{"formula": "BaW₂TeO₉", "sg": "P2₁", "xc": "DFT (r2SCAN)", "field gradient Vzz (Ba) [×10²¹ V/m²]": 9.31, "field gradient's asymmetry (Ba)": 0.09, "quadrupole coupling size (Ba) [MHz]": 53.2, "highest NQR line (Ba) [MHz]": 26.6, "field gradient Vzz (Te) [×10²¹ V/m²]": -45.6, "field gradient's asymmetry (Te)": 0.19}
{"formula": "GdMo2SbO9", "sg": "C2/c", "xc": "DFT (r2SCAN)", "field gradient Vzz (Sb) [×10²¹ V/m²]": -39.9, "field gradient's asymmetry (Sb)": 0.04, "quadrupole coupling size (Sb) [MHz]": 524, "highest NQR line (Sb) [MHz]": 157}
{"formula": "Cs₅SiAs₃", "sg": "Pnma", "xc": "r2SCAN+rVV10", "field gradient Vzz (Si) [×10²¹ V/m²]": 5.27, "field gradient's asymmetry (Si)": 0.08}
{"formula": "MgMnF₄", "sg": "Cm", "xc": "r2SCAN+U", "field gradient Vzz (Mn) [×10²¹ V/m²]": -4.75, "field gradient's asymmetry (Mn)": 0.11, "quadrupole coupling size (Mn) [MHz]": 37.9, "highest NQR line (Mn) [MHz]": 11.3}
{"formula": "Ag₂MnSnCl₆", "sg": "R3̄", "xc": "r2SCAN+U+rVV10", "field gradient Vzz (Ag) [×10²¹ V/m²]": 3.82, "field gradient's asymmetry (Ag)": 0.00, "field gradient Vzz (Mn) [×10²¹ V/m²]": -0.07, "field gradient's asymmetry (Mn)": 0.03, "quadrupole coupling size (Mn) [MHz]": 0.561, "highest NQR line (Mn) [MHz]": 0.168}
{"formula": "NbBr₃", "sg": "P1̄", "xc": "r2SCAN+rVV10", "field gradient Vzz (Nb) [×10²¹ V/m²]": -12.5, "field gradient's asymmetry (Nb)": 0.44, "quadrupole coupling size (Nb) [MHz]": 96.9, "highest NQR line (Nb) [MHz]": 15.9}
{"formula": "Sc₅Hf₂Zr₅", "sg": "P1̄", "xc": "DFT (r2SCAN)", "field gradient Vzz (Hf) [×10²¹ V/m²]": 7.55, "field gradient's asymmetry (Hf)": 0.31, "quadrupole coupling size (Hf) [MHz]": 615, "highest NQR line (Hf) [MHz]": 130}
{"formula": "Li₂PbGeSe₂S₂", "sg": "C2", "xc": "DFT (r2SCAN)", "field gradient Vzz (S) [×10²¹ V/m²]": 13.3, "field gradient's asymmetry (S)": 0.45, "quadrupole coupling size (S) [MHz]": 22.2, "highest NQR line (S) [MHz]": 11.5}
{"formula": "Mg₃ZnO₄", "sg": "Cm", "xc": "DFT (r2SCAN)", "field gradient Vzz (Zn) [×10²¹ V/m²]": 0.95, "field gradient's asymmetry (Zn)": 0.69, "quadrupole coupling size (Zn) [MHz]": 2.81, "highest NQR line (Zn) [MHz]": 0.781}
{"formula": "Hf5O2", "sg": "C2/c", "xc": "DFT (r2SCAN)", "field gradient Vzz (O) [×10²¹ V/m²]": 0.75, "field gradient's asymmetry (O)": 0.78, "quadrupole coupling size (O) [MHz]": 0.467, "highest NQR line (O) [MHz]": 0.128}
{"formula": "BiMgF₅", "sg": "P2₁/c", "xc": "DFT (r2SCAN)", "field gradient Vzz (Bi) [×10²¹ V/m²]": -19.8, "field gradient's asymmetry (Bi)": 0.65, "quadrupole coupling size (Bi) [MHz]": 202, "highest NQR line (Bi) [MHz]": 32.6, "field gradient Vzz (Mg) [×10²¹ V/m²]": 1.11, "field gradient's asymmetry (Mg)": 0.55}
{"formula": "EuSiTeO₆", "sg": "P312", "xc": "DFT (r2SCAN)", "field gradient Vzz (Te) [×10²¹ V/m²]": 3.44, "field gradient's asymmetry (Te)": 0.00, "field gradient Vzz (O) [×10²¹ V/m²]": 9.68, "field gradient's asymmetry (O)": 0.72, "quadrupole coupling size (O) [MHz]": 5.99, "highest NQR line (O) [MHz]": 1.66}
{"formula": "B₂H₆", "sg": "P2₁/c", "xc": "r2SCAN+rVV10", "field gradient Vzz (B) [×10²¹ V/m²]": 2.82, "field gradient's asymmetry (B)": 0.85, "quadrupole coupling size (B) [MHz]": 2.77, "highest NQR line (B) [MHz]": 1.54}
{"formula": "Tl₃InV₂Cl₉", "sg": "C2/m", "xc": "r2SCAN+U+rVV10", "field gradient Vzz (In) [×10²¹ V/m²]": -3.57, "field gradient's asymmetry (In)": 0.18, "quadrupole coupling size (In) [MHz]": 66.6, "highest NQR line (In) [MHz]": 11.1, "field gradient Vzz (V) [×10²¹ V/m²]": -3.56, "field gradient's asymmetry (V)": 0.17}
{"formula": "K₃UGe₂O₈", "sg": "P3̄m1", "xc": "r2SCAN+U", "field gradient Vzz (Ge) [×10²¹ V/m²]": -13.3, "field gradient's asymmetry (Ge)": 0.00, "quadrupole coupling size (Ge) [MHz]": 63.2, "highest NQR line (Ge) [MHz]": 10.5}
{"formula": "Na₂Sr₂Zn", "sg": "I4/mmm", "xc": "DFT (r2SCAN)", "field gradient Vzz (Na) [×10²¹ V/m²]": -0.17, "field gradient's asymmetry (Na)": 0.00, "quadrupole coupling size (Na) [MHz]": 0.420, "highest NQR line (Na) [MHz]": 0.210, "field gradient Vzz (Sr) [×10²¹ V/m²]": 1.71, "field gradient's asymmetry (Sr)": 0.00}
{"formula": "KCrSn2Cl8", "sg": "P-1", "xc": "r2SCAN+U+rVV10", "field gradient Vzz (K) [×10²¹ V/m²]": -2.12, "field gradient's asymmetry (K)": 0.14, "quadrupole coupling size (K) [MHz]": 3.08, "highest NQR line (K) [MHz]": 1.55, "field gradient Vzz (Cr) [×10²¹ V/m²]": 2.92, "field gradient's asymmetry (Cr)": 0.16}
{"formula": "Ag2GaS3", "sg": "Cc", "xc": "DFT (r2SCAN)", "field gradient Vzz (Ga) [×10²¹ V/m²]": -2.55, "field gradient's asymmetry (Ga)": 0.72, "quadrupole coupling size (Ga) [MHz]": 10.5, "highest NQR line (Ga) [MHz]": 5.71}
{"formula": "Sc₂PdAl₃", "sg": "R3̄m", "xc": "DFT (r2SCAN)", "field gradient Vzz (Sc) [×10²¹ V/m²]": 0.61, "field gradient's asymmetry (Sc)": 0.00, "quadrupole coupling size (Sc) [MHz]": 3.22, "highest NQR line (Sc) [MHz]": 0.690, "field gradient Vzz (Pd) [×10²¹ V/m²]": 2.57, "field gradient's asymmetry (Pd)": 0.00}
{"formula": "Sc₆Ni₅Ru", "sg": "Cmmm", "xc": "DFT (r2SCAN)", "field gradient Vzz (Ru) [×10²¹ V/m²]": -0.92, "field gradient's asymmetry (Ru)": 0.07, "quadrupole coupling size (Ru) [MHz]": 10.2, "highest NQR line (Ru) [MHz]": 3.07}
{"formula": "MgZnInBr₅", "sg": "C2/c", "xc": "r2SCAN+rVV10", "field gradient Vzz (Mg) [×10²¹ V/m²]": -1.23, "field gradient's asymmetry (Mg)": 0.44, "quadrupole coupling size (Mg) [MHz]": 5.94, "highest NQR line (Mg) [MHz]": 1.72, "field gradient Vzz (Zn) [×10²¹ V/m²]": -1.28, "field gradient's asymmetry (Zn)": 0.16}
{"formula": "C14H15N3OS", "sg": "P21", "xc": "r2SCAN+rVV10", "field gradient Vzz (O) [×10²¹ V/m²]": -14.6, "field gradient's asymmetry (O)": 0.35, "quadrupole coupling size (O) [MHz]": 9.02, "highest NQR line (O) [MHz]": 2.64, "field gradient Vzz (S) [×10²¹ V/m²]": 15.9, "field gradient's asymmetry (S)": 0.44}
{"formula": "Sc₂ZrInN", "sg": "P4/mmm", "xc": "DFT (r2SCAN)", "field gradient Vzz (N) [×10²¹ V/m²]": -0.76, "field gradient's asymmetry (N)": 0.00, "quadrupole coupling size (N) [MHz]": 0.374, "highest NQR line (N) [MHz]": 0.281}
{"formula": "BaTi₂As₂O", "sg": "P4/mmm", "xc": "DFT (r2SCAN)", "field gradient Vzz (Ba) [×10²¹ V/m²]": -2.82, "field gradient's asymmetry (Ba)": 0.06, "quadrupole coupling size (Ba) [MHz]": 16.1, "highest NQR line (Ba) [MHz]": 8.04, "field gradient Vzz (Ti) [×10²¹ V/m²]": 6.74, "field gradient's asymmetry (Ti)": 0.03}